DFT results

compound & space group & system & functional & result & experiment \\
\hline
wurtzite InSb & P63mc & +1.12% shear strain between [11-20] and [0001] & HSE06 & theoretical smallest valence-to-conduction band gap at the same k-point 0.330 eV & unstrained InSb (zincblende, F-43m): band gap 0.18 eV (298 K) \\
K3Cd2F7 & I4/mmm & on the lattice of K3Zn2F7 & GW (G0W0@HSE06) & theoretical smallest valence-to-conduction band gap at the same k-point 9.268 eV; median optical transition energy 20.29 eV & - \\
CsZnCoH6 & P312 & at 3 GPa & DD-RSH-CAM & theoretical smallest valence-to-conduction band gap at the same k-point 4.607 eV & - \\
LiO$_2$Br & P4$_2$/ncm & - & r2SCAN-L & theoretical smallest valence-to-conduction band gap at the same k-point 1.780 eV & - \\